DFT results

crystal; symmetry; functional; remark; ΔHf [eV per atom]
AlZn₂AgSe₄; I4̄2m; LDA; -; -0.61
HfCuSiP; P4/nmm; LDA; -; -0.76
MgNi2Sb; Fm-3m; LDA; -; -0.23
Pd₂BaGe; R3̄m; HSE; -; -0.78
Ga₂Cr₂YC; P4/mmm; rMS-RPBEl; -; -0.36
HfTlS₂Cl; P2₁/m; LDA; -; -1.44
Ta2NiSi2; Immm; AM05; doubtful: it includes the strain energy of another functional's geometry; -0.76
BiY₆O₁₂; R3̄; LDA; -; -3.41